DFT results

At the r²SCAN+rVV10 level, a substrate-free Hf0.5Zr0.5O2 film with a thickness of 8 cation layers, cut parallel to the (001) plane of the polar Pca21 crystal (P_s along c, interleaved Hf and Zr atomic layers, H⁺(ads) on the negative surface and OH⁻(ads) on the positive, 1 each per 26 Å² cell) (remark: not checked against measurements) shows an effective coordination number (ECN) in cation layer 7, counting from the positively polarised face of 6.7 and an effective coordination number (ECN) in cation layer 8, counting from the positively polarised face of 5.7. According to DD-PBE0 on r²SCAN+rVV10 geometries, lanthanum-doped TiO2 anatase (2 La in place of titanium and 1 vacant oxygen site in 12 formula units) (energetically preferred among sampled configurations, mechanically free, P1 structure) (remark: not checked against measurements; the anatase cell is partly reconstructed) has a computed bandgap energy of 4.6 eV. According to r²SCAN+rVV10, N2H4 adsorbate on a bare m-ZrO2(-111) slab (undissociated, 0.75 molecules/nm²) has an E_def,surf of 0.43 eV, a deformation energy of the adsorbate of 0.12 eV, an interaction energy of the deformed adsorbate and surface of -2.50 eV, an E_c^nl contribution to E_ads of -0.28 eV, a ΔZPVE upon adsorption of 0.11 eV and a maximum harmonic frequency of the adsorbate of 3499 cm^-1. At the rev-vdW-DF2 level, Ru(hfac)(CO)2 adsorbed on Ru(0001) (hfac: hexafluoroacetylacetonate) (remark: this method missed its lab check) shows a formation energy E_f with respect to solid ruthenium and gaseous CH4, H2O, HF and H2 of 10.43 eV. According to HSE06 on r²SCAN geometries, a Ga atom (bonded to 4 O; 3.24 Å from the defect) at interstitial H (charge +1; as a hydroxyl; nearest metals In at 2.6 Å, Zn at 2.6 Å, In at 2.7 Å, In at 2.8 Å and Ga at 3.2 Å) in In-Ga-Zn oxide (amorphous, 4:1:1 metal atomic ratio) (remark: such values missed their lab check; a learned potential made the glass) has a ⁷¹Ga C_Q of -18.6 MHz. According to rev-vdW-DF2, CH2F2 adsorbed on TiN(111), with a full layer of NH in the places of the next N (coverage 1.08 per nm², intact) (remark: not checked against measurements; an idealized termination) has an adsorption energy E_ads (negative = exothermic) of -0.21 eV. According to ωB97M-V/C-PCM//B3LYP-D4, the wet-etch step in which aqueous HF2⁻ cleaves Si(OH)3-H at the Si-H bond (microsolvated by 3 extra waters, 1 mol/L etchant, associative route) (remark: this method missed its lab check) has a Gibbs energy of activation at 25 °C taken as the largest increase from the reactants or any preceding minimum of 57.6 kJ/mol and a log10 of the pseudo-first-order Eyring rate constant per bond in s⁻¹ at 25 °C and 1 mol/L etchant of 2.7. At the r²SCAN+rVV10 level, the reaction Mo(CO)6 → Mo(CO)5* + CO at a full inhibitor layer of (dimethylamino)trimethylsilane (bound by SiMe3(NMe2) + H* → SiC3H9* + C2H7N; 2.8 per nm²) on a-SiO2 (4.1 OH/nm²) (1.45 nm² supercell) (remark: one patch of a glass that a learned potential made; the slab has a lower form) shows a reacting Mo–O bond distance at the saddle point of 3.71 Å and a reacting Mo–C bond distance at the saddle point of 3.36 Å. At the r²SCAN level, a periodically ordered alloy containing 1 Sc_Al per 2 Al lattice sites in AlN (P63mc) (wurtzite phase, neutral P3m1 AlScN2 cell with complete (0001) layers of Sc, sheared on the (10-10) plane in the [-12-10] direction, remaining stresses relaxed to zero) shows a relative volume change at 17.5% shear strain of -1.9 %, a relative volume change at 19.2% shear strain of -2.5 % and a relative volume change at 21% shear strain of -3.5 %. According to ωB97M-V//r²SCAN+rVV10, the reaction N-H* + Hf(MeCp)2Me(OMe) → N-Hf(MeCp)2(OMe)* + CH4 (first ligand exchange) on beta-Si3N4 (0001) surface, 6.0 NH2/nm² + 6.0 NH/nm² (1.50 nm² surface cell) (remark: not checked against measurements) has a precursor-state adsorption energy before reaction (negative = bound) of -0.83 eV, an energy of the separated products relative to the separated reactants of -1.24 eV, a reaction energy ΔE, separated reactants → separated products, at the most favorable site found of -1.43 eV, a reaction energy ΔE, separated reactants → adsorbed products (before desorption) of -1.42 eV and an energy of desorption of the gaseous product of 0.18 eV. At the PBEsol on r²SCAN geometries level, interstitial Co in NbC (Fm-3m) (remark: not checked against measurements; the ideal crystal is unstable in this method) shows a Co defect formation energy (reference: elemental bulk Co) of 3.69 eV. According to r²SCAN+rVV10//rev-vdW-DF2, CHNH* dissociation into CH* and NH* on the Al/Co-terminated CoAl(110) surface (remark: the same calculation in rev-vdW-DF2 missed its lab check; the slab's lower magnetic state isn't used) has a forward activation barrier from the adsorbed reactant of 0.92 eV. At the B3LYP-D4/C-PCM with no outer waters level, aqueous-phase [Ga(C2H3N3)2(H2O)4]3+ (octahedral, singlet, ligand bound by 2 ring N, protonated at ring N ×2; ligand, in any protonation state: 1,2,4-triazole) shows a highest vibrational wavenumber in the harmonic approximation of 3784 cm^-1. At the B2GP-PLYP-D3(BJ)//ωB97X-D3(BJ) level, the removal of one hydrogen atom from an isolated BiH2 molecule to leave BiH (remark: not checked against measurements) shows a bond dissociation energy at 0 K of 2.05 eV. At the HSE06-D3(BJ)//r²SCAN+rVV10 level, the reaction GeH4(g) → GeH3* + H* (dissociative adsorption) at the two atoms of one dimer (bare Si and bare Si) on clean Si0.25Ge0.75(001)-(2×1) surface (2.51 nm² surface cell) (remark: not checked against measurements; one random arrangement of the alloy) shows a precursor-state adsorption energy before reaction (negative = bound) of -0.45 eV and a ΔE_rxn from the separated reactants to the product of -2.38 eV. At the transition-state theory on ωB97M-V//r²SCAN+rVV10 level, the reaction O-H* + O-Hf(NEt2)3* → (O)2Hf(NEt2)2* + HNEt2 (later ligand exchange; following O-H* + Hf(NEt2)4 → O-Hf(NEt2)3* + HNEt2; the grafted Hf is bonded to two O of the surface) on hydroxylated (-111) surface of monoclinic HfO2, bearing 2.3 terminal and 2.3 bridging OH groups per square nanometre (1.31 nm² surface cell) (remark: r2SCAN+rVV10 missed its lab check on barriers; a higher saddle may lie on the way; the products lie above the transition state) shows a log k (base 10, s⁻¹), 100 °C of 3.1, a log k (base 10, s⁻¹), 200 °C of 5.2, a log k (base 10, s⁻¹), 300 °C of 6.6 and a log k (base 10, s⁻¹), 400 °C of 7.6. At the HSE06 on r²SCAN geometries level, an O atom (bonded to 3 In and 1 Zn; 3.36 Å from the defect) at an O vacancy (charge +2; the missing O was bonded to 1 In, 1 Ga and 1 Zn; nearest metals In at 2.4 Å, Zn at 2.4 Å, Ga at 3.2 Å, Ga at 3.3 Å and In at 3.4 Å) in In-Ga-Zn oxide (amorphous, 1:3:2 metal atomic ratio) (remark: such values missed their lab check; a learned potential made the glass; includes a lasting rearrangement of the glass) shows a C_Q(¹⁷O) of -3.57 MHz. According to r²SCAN + harmonic transition-state theory, P interstitial migration in Ir (Fm-3m) (at 1 bar P2, assuming a dilute solution and no compound formation) (remark: not checked against measurements; the small cell strains the interstitial, raising its energy; the small cell strains the saddle, raising its energy) has a log10 permeability in atoms/(m·s) at 100 °C of -45.3, a log10 permeability in atoms/(m·s) at 400 °C of -17.3 and a log10 permeability in atoms/(m·s) at 800 °C of -4.3. According to rev-vdW-DF2 with HSE06 band edges, interstitial Zn in bixbyite Y2O3 (atoms exchanged with reservoirs of the pure elements) (remark: a lower state may be missing; not checked against measurements) has an E_form (E_F at midgap) of 2.06 eV and an equilibrium charge state for a mid-gap Fermi level of 2 e. At the LAK + Boltzmann transport with a constant relaxation time level, PtBaSb (P-6m2) (crystal structure from r2SCAN) (remark: the same calculation in r2SCAN missed its lab check on Hall coefficients for a constant mean free path; without dispersion, so weakly bound layers or chains may lie too far apart; so anisotropic that a polycrystal's value can lie far from the mean) shows a 295 K ordinary Hall coeff. (low field, B along a, − for electrons, + for holes) of 3.51 ×10⁻¹⁰ m³/C, a low-field ordinary R_H (295 K, H ∥ c) of 6.93 ×10⁻¹⁰ m³/C and an ordinary R_H at 295 K (low-field limit, directional average, negative if electron-like) of 4.65 ×10⁻¹⁰ m³/C. According to r²SCAN-D4//ωB97X-D3(BJ), the GeBr2⁺ + I + 2e⁻ channel in electron ionization of gaseous GeBr2I (remark: not checked against measurements) has a 0 K thermochemical threshold energy of 10.58 eV. At the GGA-PBEsol level, O atoms randomly occupying interstitial sites in Al3Ru2 (I4/mmm) (concentration of 12.0 per 100 host sites) (remark: a cell changed shape, which a film might not allow) shows a minimum interatomic distance r_min for O-O pairs of 2.49 Å, a minimum O–Ru nearest-neighbor distance of 2.10 Å, a minimum O–Al nearest-neighbor distance of 1.76 Å, a minimum interatomic distance r_min for Ru-Ru pairs of 2.56 Å, a minimum Ru–Al nearest-neighbor distance of 2.41 Å and a minimum interatomic distance r_min for Al-Al pairs of 2.63 Å. According to r²SCAN, Cu interstitial migration in Ta4N3 (I4/mmm) (chemically ordered alloy) (remark: not checked against measurements; a lower path may be missing) has an in-plane migration barrier, (001) plane of 4.10 eV, an upper-bound activation energy for migration in three dimensions of 4.51 eV and a highest saddle-point energy along the Cu diffusion path relative to bulk Cu of 7.55 eV. According to DD-PBE0, interstitial F in amorphous In-Ga oxide (In:Ga = 1:1) (at a site where it rests at charge -1 as a fluoride ion, with F bonded to In at 2.17 Å, In at 2.24 Å, In at 2.33 Å, Fermi level at the conduction band minimum, against ½F2) (remark: a learned potential made the glass; not checked against measurements; one site in one model) has a defect formation energy E^f[X^q] for q = -1 of -3.22 eV.